OH-terminated α-cristobalite SiO2(101) with 4.9 single Si-OH groups per nm², band of the antisymmetric Mo-Cl stretch of Cl bonded to Mo (one mode per cell) at the reacting site after the step O-MoCl4* + AlMe3 → O-MoMeCl3* + AlMe2Cl (earlier: MoCl5 binds at O-H and loses Cl as HCl), 1.6 nm² surface cell / rev-vdW-DF2 (remark: not checked against measurements; the product may have lower forms; less sure, as it couples to atoms that were held) / infrared intensity (per cell, field normal to the surface): 2.7 km/mol